r2SCAN gives SiGe (space group Ama2) (+0.8% uniaxial strain along [100]) a lattice parameter a of 3.956 Å, a unit-cell parameter b of 11.06 Å, a length of lattice vector c of 7.843 Å, a density of 3.900 g/cm3, an average distance from each atom to its closest neighbor of 2.381 Å and a shortest bond length from Si to its first coordination sphere of 2.365 Å. PBE gives tetragonal scheelite NaO₄I a lattice parameter a of 5.433 Å, a length of lattice vector c of 12.21 Å, a density of 3.942 g/cm3 and an average distance from each atom to its closest neighbor of 1.932 Å. In experiments on NaO4I (I41/a), a = 5.32, c = 11.93 Å (scheelite type) and the density is 4174 kg/m³ (tetragonal, 298 K). PBE+U predicts that orthorhombic Tl₂PdFeF₇ (thallium palladium iron fluoride) (space group Imma) has a lattice parameter a of 7.998 Å, a unit-cell parameter b of 11.08 Å and a length of lattice vector c of 8.460 Å. PBEsol gives La3ReO8 (space group Cmcm) (+1% uniaxial strain along [100]) a lattice parameter a of 8.713 Å, a unit-cell parameter b of 12.25 Å, a length of lattice vector c of 6.200 Å, a density of 7.337 g/cm3, an average distance from each atom to its closest neighbor of 2.076 Å and a shortest bond length from Re to its first coordination sphere of 1.844 Å.